Computed values

A 2D slab of ordered Cd0.5Zn0.5Cl2 (C2/m, monoclinic) (2-layer stack) was studied in DFT-LDA, where its valence band maximum below the vacuum level equals 8.0 eV.

Within DFT (PBE), In16Se11S (Pm) (remark: doubtful: it includes the strain energy of another functional's geometry) is found to have a ΔE_mix vs. Pnnm In4Se3 and Pnnm In4S3 of 0.121 meV atom⁻¹.